Simulation summary

Formula	Symmetry	Theory	Theoretical offset of the absorption onset above the band gap [eV]	E_onset (direct absorption, α = 10/μm) [eV]	α_direct at λ = 589 nm [per μm]	Maximum theoretical PV efficiency for a 0.5-micrometer-thick absorber (direct absorption only) [%]
Cd4CsP3	P4/mmm, No. 123	r2SCAN+rVV10 shifted to the HSE06 gap	0.24	2.24	7.2	26.5
BiInBa	P3m1, No. 156	r2SCAN+rVV10 shifted to the HSE06 gap	0.06	0.75	44	20.1
AgYBaTe3	C2/m, No. 12	r2SCAN+rVV10 shifted to the HSE06 gap	0.63	2.66	2.3	17.9
UY3Cs4Te8	R-3m, No. 166	r2SCAN+rVV10 shifted to the HSE06 gap	0.03	3.43	2.0	27.5
UCa2H8	Immm, No. 71	r2SCAN shifted to the HSE06 gap	0.11	3.92	0.00	11.0
Cs3RbCu2As2	Pm	r2SCAN+rVV10 shifted to the HSE06 gap	0.22	2.38	2.8	22.9
CsPuTeO6	Imma	r2SCAN shifted to the HSE06 gap	0.09	2.76	0.00	15.8
C24H16N2	P-1, No. 2	r2SCAN+rVV10 shifted to the HSE06 gap	0.00	2.28	0.00	17.7